First-principles data

Task: estimate the r²SCAN result for Cs3F6RbTl2 in #12.
Answer: electron mass (at 16° from c) 0.53 m_e, electron mass (along b) 0.65 m_e and electron mass (at 16° from the normal to the bc plane) 0.83 m_e

Task: estimate the r²SCAN result for SrCaTi2O6 in Pmc21.
Answer: electron mass (along a) 0.72 m_e, electron mass (along c) 1.2 m_e and electron mass (along b) 1.4 m_e

Task: estimate the r²SCAN+U result for MgO9V4 in #85.
Answer: electron mass (in the ab plane) 9.8 m_e and electron mass (along c) 38 m_e

Q: What does r²SCAN give for vergasovaite (Cu3MoO9S)?
A: The electron mass (along c) is 5.5 m_e, the electron mass (along b) is 14 m_e and the electron mass (along a) is 29 m_e.

Q: What does r²SCAN+U give for CaMn2O6Sr in #26?
A: The electron mass (along b) is 0.51 m_e, the electron mass (along c) is 0.52 m_e and the electron mass (along a) is 0.52 m_e.

Q: What does r²SCAN give for In2O8SnTe in #65?
A: The electron mass (along c) is 0.21 m_e, the electron mass (along a) is 0.22 m_e and the electron mass (along b) is 0.28 m_e.

Q: What does r²SCAN+U give for O24P6V4Zn in #2?
A: The electron mass (along a) is 1.8 m_e.

Q: What does r²SCAN give for Ag2O7W2 in #2?
A: The electron mass (at 17° from c) is 0.40 m_e, the electron mass (at 17° from the normal to the bc plane) is 4.1 m_e and the electron mass (at 12° from the normal to the ac plane) is 21 m_e.

Q: What does r²SCAN+U give for CoK2O6Pd2 in #12?
A: The electron mass (at 20° from a) is 1.3 m_e, the electron mass (along b) is 1.8 m_e and the electron mass (at 10° from [101]) is 7.5 m_e.

Q: What does r²SCAN give for LuO6RhSr3 in #167?
A: The electron mass (in the ab plane) is 7.3 m_e and the electron mass (along c) is 4.7 m_e.

Q: What does r²SCAN+U+rVV10 give for Br2ClKMn in #123?
A: The electron mass (in the ab plane) is 0.32 m_e and the electron mass (along c) is 0.40 m_e.

Q: What does r²SCAN+rVV10 give for C13H11Cl2N2Sb in #11?
A: The electron mass (along b) is 1.5 m_e, the electron mass (at 12° from c) is 5.5 m_e and the electron mass (at 12° from the normal to the bc plane) is 8.9 m_e.

Q: What does r²SCAN+rVV10 give for Br4K2Se in #139?
A: The electron mass (in the ab plane) is 0.42 m_e and the electron mass (along c) is 14 m_e.

Task: estimate the r²SCAN+rVV10 result for RaSe3Sr2 in #164.
Answer: electron mass (in the ab plane) 0.41 m_e and electron mass (along c) 0.42 m_e

Task: estimate the r²SCAN+rVV10 result for CuSeO4·5H2O in P-1.
Answer: electron mass (at 11° from b) 17 m_e

Task: estimate the r²SCAN result for CaCePa2O8 in I-4m2.
Answer: electron mass (in the ab plane) 15 m_e and electron mass (along c) 17 m_e